Simulation summary

According to DD-RSH-CAM, Y-site Pt in cubic Y2O3 (substitutional on Wyckoff letter d (multiplicity 24), surrounded by 6 oxygen atoms averaging 2.28 Å away) has a zero phonon line (electron capture at charge 0) of 3.57 eV, a relaxation energy (electron capture at charge 0) of 1.59 eV, a mean phonon energy (electron capture at charge 0) of 51 meV, a classical barrier to nonradiative capture (electron capture at charge 0) of 0.61 eV, an emission peak if radiative (electron capture at charge 0) of 1.98 eV and an emission width at 300 K (electron capture at charge 0) of 0.77 eV. At the DD-RSH-CAM level, Hf-site Cr in t-HfO2 (remark: this method missed its lab check on levels) shows a zero phonon line (hole capture at charge -2) of 4.66 eV, a relaxation energy (hole capture at charge -2) of 1.90 eV, a mean phonon energy (hole capture at charge -2) of 51 meV, a lower bound on the Huang Rhys factor (hole capture at charge -2) of 37.3, a classical barrier to nonradiative capture (hole capture at charge -2) of 1.00 eV and an emission peak if radiative (hole capture at charge -2) of 2.76 eV. At the DFT-HSE06 level, the Cu interstitial in alpha-Al2O3 in R-3c (remark: a lower state may be missing; the carriers may be the host's own; this method missed its lab check on levels) shows a zero phonon line (electron capture at charge +2) of 5.34 eV, a relaxation energy (electron capture at charge +2) of 1.49 eV, a mean phonon energy (electron capture at charge +2) of 87 meV, a lower bound on the Huang Rhys factor (electron capture at charge +2) of 17.1, a classical barrier to nonradiative capture (electron capture at charge +2) of 2.49 eV and an emission peak if radiative (electron capture at charge +2) of 3.85 eV. According to DD-RSH-CAM, C-site H in 4H-SiC (substitutional site 2a, coordination number 4 with Si ligands, mean bond length at the site 1.89 Å) has a zero phonon line (hole capture at charge 0) of 2.12 eV, a relaxation energy (hole capture at charge 0) of 0.41 eV, a mean phonon energy (hole capture at charge 0) of 80 meV, a lower bound on the Huang Rhys factor (hole capture at charge 0) of 5.1, a classical barrier to nonradiative capture (hole capture at charge 0) of 1.79 eV and an emission peak if radiative (hole capture at charge 0) of 1.71 eV. According to DD-RSH-CAM, N-site O in h-BN (remark: a charge may not be stable; this method missed its lab check on levels) has a zero phonon line (hole capture at charge 0) of 5.53 eV, a relaxation energy (hole capture at charge 0) of 1.54 eV, a mean phonon energy (hole capture at charge 0) of 104 meV, a lower bound on the Huang Rhys factor (hole capture at charge 0) of 14.8, a classical barrier to nonradiative capture (hole capture at charge 0) of 2.59 eV and an emission peak if radiative (hole capture at charge 0) of 3.99 eV. According to r2SCAN with HSE06 band edges, Co at a substitutional site in cubic diamond (C) (remark: this method missed its lab check on levels) has a zero phonon line (electron capture at charge +1) of 3.11 eV, a relaxation energy (electron capture at charge +1) of 0.28 eV, a mean phonon energy (electron capture at charge +1) of 93 meV, a lower bound on the Huang Rhys factor (electron capture at charge +1) of 3.0, a classical barrier to nonradiative capture (electron capture at charge +1) of 7.33 eV and an emission width at 300 K (electron capture at charge +1) of 0.39 eV. According to DFT-HSE06, the Ta interstitial in scandium aluminum nitride ScAl7N8 in Cm (ordered alloy) (remark: a lower state may be missing; this method missed its lab check on levels) has a zero phonon line (hole capture at charge +2) of 2.83 eV, a relaxation energy (hole capture at charge +2) of 0.70 eV, a mean phonon energy (hole capture at charge +2) of 78 meV, a lower bound on the Huang Rhys factor (hole capture at charge +2) of 9.1, a classical barrier to nonradiative capture (hole capture at charge +2) of 1.60 eV and an emission peak if radiative (hole capture at charge +2) of 2.12 eV. According to DD-RSH-CAM, Zn-site Ta in zinc selenide ZnSe has a zero phonon line (electron capture at charge +2) of 2.00 eV, a relaxation energy (electron capture at charge +2) of 0.33 eV, a mean phonon energy (electron capture at charge +2) of 26 meV, a lower bound on the Huang Rhys factor (electron capture at charge +2) of 12.5, a classical barrier to nonradiative capture (electron capture at charge +2) of 2.12 eV and an emission peak if radiative (electron capture at charge +2) of 1.67 eV. According to DFT-HSE06, C on Al's site in AlSb in F-43m (remark: this method missed its lab check on levels) has a zero phonon line (electron capture at charge +1) of 1.03 eV. At the DFT-HSE06 level, Si-site Ag in sinoite (Si2ON2) shows a zero phonon line (electron capture at charge -1) of 3.87 eV, a relaxation energy (electron capture at charge -1) of 0.67 eV, a mean phonon energy (electron capture at charge -1) of 106 meV, a lower bound on the Huang Rhys factor (electron capture at charge -1) of 6.3, a classical barrier to nonradiative capture (electron capture at charge -1) of 3.84 eV and an emission peak if radiative (electron capture at charge -1) of 3.21 eV. According to r2SCAN with HSE06 band edges, the C interstitial in zinc oxide ZnO (remark: a lower state may be missing) has a zero phonon line (hole capture at charge +1) of 1.47 eV, a relaxation energy (hole capture at charge +1) of 0.88 eV, a mean phonon energy (hole capture at charge +1) of 88 meV and a classical barrier to nonradiative capture (hole capture at charge +1) of 0.10 eV. According to DD-RSH-CAM, W-site Ba in 2H-WSe2 in P6_3/mmc has a zero phonon line (hole capture at charge -2) of 1.05 eV, a relaxation energy (hole capture at charge -2) of 0.05 eV, an emission peak if radiative (hole capture at charge -2) of 1.00 eV and an emission width at 300 K (hole capture at charge -2) of 0.11 eV. At the DD-RSH-CAM level, F-site S in cubic CaF2 (remark: this method missed its lab check on levels) shows a zero phonon line (hole capture at charge -1) of 7.58 eV, a relaxation energy (hole capture at charge -1) of 1.48 eV, a mean phonon energy (hole capture at charge -1) of 49 meV, a lower bound on the Huang Rhys factor (hole capture at charge -1) of 30.5, a classical barrier to nonradiative capture (hole capture at charge -1) of 6.26 eV and an emission peak if radiative (hole capture at charge -1) of 6.10 eV. At the r2SCAN with HSE06 band edges level, Ga-site La in gallium nitride GaN shows a zero phonon line (electron capture at charge +1) of 2.87 eV, a relaxation energy (electron capture at charge +1) of 0.48 eV, a mean phonon energy (electron capture at charge +1) of 47 meV, a lower bound on the Huang Rhys factor (electron capture at charge +1) of 10.2, a classical barrier to nonradiative capture (electron capture at charge +1) of 2.94 eV and an emission width at 300 K (electron capture at charge +1) of 0.42 eV. At the DD-RSH-CAM level, W on Y's site in YAl3N4 in Cm (an ordered alloy) shows a zero phonon line (electron capture at charge +3) of 2.25 eV, a relaxation energy (electron capture at charge +3) of 0.76 eV, a mean phonon energy (electron capture at charge +3) of 98 meV, a lower bound on the Huang Rhys factor (electron capture at charge +3) of 7.7, a classical barrier to nonradiative capture (electron capture at charge +3) of 0.73 eV and an emission peak if radiative (electron capture at charge +3) of 1.49 eV. According to r2SCAN with HSE06 band edges + a polaron self-interaction correction, the K interstitial in monoclinic ZrO2 (remark: a lower state may be missing) has a zero phonon line (hole capture at charge 0) of 4.50 eV, a relaxation energy (hole capture at charge 0) of 0.58 eV, a mean phonon energy (hole capture at charge 0) of 71 meV, a lower bound on the Huang Rhys factor (hole capture at charge 0) of 8.2, a classical barrier to nonradiative capture (hole capture at charge 0) of 6.61 eV and an emission width at 300 K (hole capture at charge 0) of 0.51 eV.